CaPtAl (space group Pbcm, orthorhombic), (010) slab, 7.5 Å thick film
functional: rev-vdW-DF2
remark: doubtful
density of states within about 0.2 eV of the Fermi level: 0.451 states/eV per atom

ZrTa5Ru6 (space group P2/m, monoclinic), (001) slab, 6.8 Å thick film
functional: rMS-RPBEl
density of states within about 0.2 eV of the Fermi level: 0.627 states/eV per atom

MgTa4Rh5 (space group P4/mmm, tetragonal), (101) slab, 11.4 Å thick film
functional: DFT (r2SCAN)
density of states within about 0.2 eV of the Fermi level: 0.697 states/eV per atom

Sc4InC2S (space group P-6m2, hexagonal), (11-20) slab, 5.0 Å thick film
functional: DFT (r2SCAN)
density of states within about 0.2 eV of the Fermi level: 0.363 states/eV per atom

NbW8, film, in (100) orientation,, t ≈ 10 Å, outermost W atoms replaced with Mo
functional: vdW-DF-C09
remark: doubtful
density of states within about 0.2 eV of the Fermi level: 0.907 states/eV per atom

Ta3In (space group P4/mmm), (110) surface, 4.8 Å film
functional: SG4
remark: doubtful
density of states within about 0.2 eV of the Fermi level: 1.175 states/eV per atom

Mg4La2AuAg (space group Amm2, orthorhombic), (110) slab, 6.0 Å thick film
functional: DFT (PBEsol)
remark: doubtful
density of states within about 0.2 eV of the Fermi level: 0.861 states/eV per atom

Fe4Ni5 (space group Immm, orthorhombic), (010) slab, 8.8 Å thick film
functional: DFT (r2SCAN)
density of states within about 0.2 eV of the Fermi level: 0.749 states/eV per atom
spin polarisation near the Fermi level: -58.13 %
largest spin moment on one atom: 3.169 μB

HfAgZn (space group P4/nmm, tetragonal)
functional: hybrid DFT (HSE06)
density of states within about 0.2 eV of the Fermi level: 0.383 states/eV per atom

RuWO5 (space group Pmma, orthorhombic), (100) slab, 9.6 Å thick film
functional: HSE03
density of states within about 0.2 eV of the Fermi level: 0.228 states/eV per atom

Pd3CuIn2 (space group P4/mmm, tetragonal), (110) slab, 9.2 Å thick film
functional: BEEF-vdW
density of states within about 0.2 eV of the Fermi level: 0.444 states/eV per atom

LaNi4Si2 (space group I4/mcm, tetragonal), (101) slab, 5.1 Å thick film
functional: DFT (LDA)
density of states within about 0.2 eV of the Fermi level: 0.787 states/eV per atom